Computed values

Compound; Symmetry; Case; Theory; Result
Pd2SrZn; C2/m, monoclinic; neutral palladium monovacancy (VPd), cell size N_atoms = 36; r2SCAN+SOC; mean density of states in a window of roughly ±0.4 eV centred on E_F 0.338 states/eV per atom
SrZn5; P6/mmm, hexagonal; -; DFT (PBEsol); mean density of states in a window of roughly ±0.4 eV centred on E_F 0.376 states/eV per atom
Ni4Pt4Ru4TaTi3; Immm, orthorhombic; -; vdW-DF2; mean density of states in a window of roughly ±0.4 eV centred on E_F 0.878 states/eV per atom
MgY2ScC; P4/mmm; -; DFT (LDA); mean density of states in a window of roughly ±0.4 eV centred on E_F 0.935 states/eV per atom
YAg8Al4; C2/m; In substituting for Al, 1 in 8; DFT (PBEsol); mean density of states in a window of roughly ±0.4 eV centred on E_F 0.342 states/eV per atom
BGe2Mn6; P31m, trigonal; -; DFT (LDA); "mean density of states in a window of roughly ±0.4 eV centred on E_F 0.747 states/eV per atom; spin polarization near the Fermi level 6.50 %; maximum local spin moment 3.117 Bohr magnetons"
Ag2Cu5Ni; R3m, rhombohedral; cadmium-on-silver substitution (CdAg) (next to 6 Ag and 6 Cu), Cd doping level: 12.5%; DFT (PBEsol); mean density of states in a window of roughly ±0.4 eV centred on E_F 0.479 states/eV per atom
Al3Ir; P63/mmc, hexagonal; arsenic-on-iridium substitution (AsIr), As doping level: 25%; r2SCAN+SOC; mean density of states in a window of roughly ±0.4 eV centred on E_F 0.229 states/eV per atom